{"formula": "Y12Ni6Sn", "sg": "Im-3", "case": "Pd substituting for Ni, 1 in 12", "xc": "DFT-r2SCAN", "substitution energy [eV]": -0.9}